DFT results

Calculations on CH₃CH(CH₃)OH* → CH₃C(CH₃)OH* + H* on Ru(0001) at an hfac precoverage of 1.3 nm⁻² (1.59 nm² cell, hfac: hexafluoroacetylacetonate) with harmonic transition-state theory on optB88-vdW//rev-vdW-DF2 (remark: the same calculation in rev-vdW-DF2 missed its lab check on clean surfaces' barriers; may be too fast, as any rise to the separated fragments isn't counted) yield a lg(k_fwd/s⁻¹) at 200 °C of 2.7, a lg(k_fwd/s⁻¹) at 300 °C of 4.5 and a lg(k_fwd/s⁻¹) at 400 °C of 5.7.
Calculations on an O atom (bonded to 4 In; 3.56 Å from the defect) at an O vacancy (charge +2; the missing O was bonded to 4 In; nearest metals In at 2.5 Å, In at 2.5 Å, In at 2.5 Å, In at 2.7 Å and In at 3.5 Å) in a-In₂O₃ with HSE06 on r2SCAN geometries (remark: such values missed their lab check; a learned potential made the glass) yield a ¹⁷O quadrupolar coupling constant C_Q of -3.26 MHz.